DFT results

- ordered InP₀.₇₅Sb₀.₂₅ in Amm2, (100) biaxial strain, ε = +1.5%: PET-MAD-S 1.6 (machine-learned potential) volume 28.4 Å³/atom
- Al₂Si₂O₇ in C2/m: DFT (r2SCAN) (remark: doubtful) hole mass (harmonic mean over directions) 1.898 m_e